## 2H-phase WS₂ (P63/mmc) with 2.08% Si-for-S substitution (dopant concentration 7.7×10²⁰ cm⁻³), layered bulk, neutral dopants in a periodic supercell, undoped r2SCAN+rVV10 lattice parameters, without SOC
LAK on r2SCAN+rVV10 geometries results
remark: not checked against measurements; the valence band edge is ill-defined
calculated in-gap impurity band centroid above the valence band edge: 0.15 eV
calculated E_min − E_VBM for the impurity band in the gap: 0.06 eV
calculated high-energy edge of the impurity band in the forbidden gap, measured from the top of the valence band: 0.35 eV
occupied fraction of the impurity-derived gap states: 0.0 %
dopant (Si) contribution to the in-gap defect band: 22 %
proportion of the impurity-induced gap states on the silicon atom's nearest neighbours: 22 %

## Ce_Sn-doped Zn₂SnO₄ (P₄₁₂₂) at 6.25% Sn-site occupancy, 7.7×10²⁰ cm⁻³, periodic dopants in the neutral charge state, lattice vectors of the r2SCAN-relaxed undoped host, spin-orbit effects omitted
LAK on r2SCAN geometries results
remark: not checked against measurements
calculated in-gap impurity band centroid above the valence band edge: 2.29 eV
calculated E_min − E_VBM for the impurity band in the gap: 2.29 eV
calculated high-energy edge of the impurity band in the forbidden gap, measured from the top of the valence band: 2.29 eV
occupied fraction of the impurity-derived gap states: 0.0 %
dopant (Ce) contribution to the in-gap defect band: 100 %
proportion of the impurity-induced gap states on the cerium atom's nearest neighbours: 0.0 %

## 4H polytype of SiC (P6₃mc) in which selenium occupies 1.56% of the silicon sites (7.6×10²⁰ dopants per cm³), periodic neutral impurity centers of 3m symmetry, pseudo-cubic site with a first shell of 4 C, pristine r2SCAN lattice vectors, non-SOC calculation
HSE06 on r2SCAN geometries results
remark: not checked against measurements; another form is close in energy, and other methods may prefer it
calculated in-gap impurity band centroid above the valence band edge: 2.09 eV
calculated E_min − E_VBM for the impurity band in the gap: 1.75 eV
calculated high-energy edge of the impurity band in the forbidden gap, measured from the top of the valence band: 2.17 eV
occupied fraction of the impurity-derived gap states: 100 %
dopant (Se) contribution to the in-gap defect band: 21 %
proportion of the impurity-induced gap states on the selenium atom's nearest neighbours: 45 %

## P63mc 4H-SiC with 2.78% S occupancy of the Si sublattice (1.3×10²¹ cm⁻³), neutral dopants in a periodic cell, on a hexagonal site adjacent to 4 C, pure-host r2SCAN lattice, site symmetry m, spin-orbit coupling excluded
TASK on r2SCAN geometries results
remark: not checked against measurements; another form is close in energy, and other methods may prefer it
calculated in-gap impurity band centroid above the valence band edge: 1.24 eV
calculated E_min − E_VBM for the impurity band in the gap: 0.96 eV
calculated high-energy edge of the impurity band in the forbidden gap, measured from the top of the valence band: 1.42 eV
occupied fraction of the impurity-derived gap states: 100 %
dopant (S) contribution to the in-gap defect band: 25 %
proportion of the impurity-induced gap states on the sulfur atom's nearest neighbours: 39 %

## SnO2 (P42/mnm) with I on 2.08% of the O sites (1.1×10²¹ cm⁻³), periodic array of neutral dopants, at the undoped r2SCAN lattice, site symmetry m, no spin-orbit coupling
LAK on r2SCAN geometries results
remark: not checked against measurements; another form is close in energy, and other methods may prefer it
calculated in-gap impurity band centroid above the valence band edge: 0.23 eV
calculated E_min − E_VBM for the impurity band in the gap: 0.08 eV
calculated high-energy edge of the impurity band in the forbidden gap, measured from the top of the valence band: 0.39 eV
occupied fraction of the impurity-derived gap states: 100 %
dopant (I) contribution to the in-gap defect band: 25 %
proportion of the impurity-induced gap states on the iodine atom's nearest neighbours: 5 %

## BP (F-43m) at 3.12% Mg occupancy of the B site (1.3×10²¹ Mg atoms per cm³), periodic dopants in the neutral charge state, lattice vectors of the r2SCAN-relaxed undoped host, spin-orbit effects omitted
LAK on r2SCAN geometries results
remark: not checked against measurements; its carriers are neither clearly free nor bound; the valence band edge is ill-defined
calculated in-gap impurity band centroid above the valence band edge: 0.11 eV
calculated E_min − E_VBM for the impurity band in the gap: -0.06 eV
calculated high-energy edge of the impurity band in the forbidden gap, measured from the top of the valence band: 0.37 eV
occupied fraction of the impurity-derived gap states: 60 %
dopant (Mg) contribution to the in-gap defect band: 4 %
proportion of the impurity-induced gap states on the magnesium atom's nearest neighbours: 30 %